Simulation summary

- ordered Mg<sub>0.5</sub>Zn<sub>0.5</sub>Se in P3m1: DFT-PBEsol second-order elastic constant C<sub>13</sub> 38.81 GPa, second-order elastic constant C<sub>33</sub> 95.90 GPa, second-order elastic constant C<sub>44</sub> 14.71 GPa